Simulation summary

| compound | symmetry | case | theory | remark | result |
|---|---|---|---|---|---|
| Cs2HgF6 | Fm-3m | (1 1 0) facet, 12.8 Å slab | DFT (PBEsol) | doubtful: the cells may be in different spin or electronic states, so their differences needn't come from the stated change | average DOS within approximately ±0.2 eV of the Fermi level 1.113 states/eV per atom |
| BaSrPBr | R3m | - | hybrid DFT (HSE06) | - | calculated bandgap energy 2.21 eV |